DFT results

According to PET-OMAD-S (machine-learned potential), Pb<sub>3</sub>S<sub>2</sub>Se in P-3m1 has an energy of formation of -0.5 eV per atom. According to AM05, ordered GeSe<sub>0.5</sub>Te<sub>0.5</sub> in P4/mmm has a computed band gap of 0.0 eV.